Calculated properties

- HfPtPd₂, thin (100)-oriented layer, ~10 Å slab cut parallel to the {110} planes of the tetragonal parent structure: vdW-DF3-opt1 calculated Eg 0.00 eV
- D019 WIr₃, arsenic substitutional on tungsten (AsW), site fraction 1/6: MS2 (remark: doubtful: it includes the strain energy of another functional's geometry) energy of substitution 2.12 eV
- monoclinic Sc₄BiAs₂ in P2₁/m, no. 11, lead substitutional on bismuth (PbBi), site fraction 1/4: PBEsol DOS within ~0.4 eV of EF 0.646 states/eV per atom
- orthorhombic Nb₃AsP₂(010) slab in Fdd2, no. 43, slab thickness = 14.3 Å: HSE06 (remark: doubtful: it includes the strain energy of another functional's geometry) γ_surf 2.16 J/m^2
- CrCo5, (100) film, about 7 Å thick ({110} on the underlying cubic axes): PBEsol+DMFT maximum long-time d-shell magnetic moment in the paramagnetic phase 0.650 μB, highest instantaneous on-site magnetic moment of the d electrons 2.196 μB, quasiparticle mass renormalization 1.956
- orthorhombic CdSnSCl₂ in Cmcm, no. 63, isolated sheet, 2-layer slab: rVV10 hole eff. mass (directional harmonic avg.) 3.209 m_e
- monoclinic CdGePAs(010) slab in Cc, no. 9, slab thickness = 12.4 Å: HSE06 calculated direct band gap 1.673 eV
- Hg2MgO3 in Cmc21: r²SCAN lattice parameter along the a axis 10.69 Å, b-axis lattice constant 6.236 Å, lattice parameter c 5.586 Å, ρ_calc 8.445 g/cm^3, avg. NN distance rNN 2.055 Å, average distance from Hg to its 4 nearest neighbors 2.284 Å
- Pt5SSe5Te4 in P3m1: HSE06+D3(BJ) DOS within ~0.4 eV of EF 0.235 states/eV per atom
- rhombohedral Au₂SnSb(112̄0) slab in R3̄m, no. 166, slab thickness = 8.1 Å: r²SCAN work function 4.59 eV
- rhombohedral BaNi₃(112̄0) slab in R3̄m, no. 166, slab thickness = 4.1 Å: HSE06 (remark: doubtful) work function 2.82 eV
- MoCo8 in I4/mmm, (110) surface, 15.8 Å film: EAM (force field) γ_surf 1.91 J/m^2
- orthorhombic Rh₃Zn₂Al(010) slab in Cmmm, no. 65, slab thickness = 6.3 Å: r²SCAN DOS within ~0.2 eV of EF 0.551 states/eV per atom
- orthorhombic RbCa₂Cl₅(100) slab in Immm, no. 71, slab thickness = 6.3 Å: PBEsol ionisation energy 6.22 eV
- monoclinic Y₄AsPSe₂ in P2/m, no. 10, sulfur substitutional on phosphorus (SP), site fraction 1/4: r²SCAN DOS within ~0.4 eV of EF 0.325 states/eV per atom
- triclinic FrSnTe₃ in P1̄, no. 2: r²SCAN average volume per atom 45.8 Å³ per atom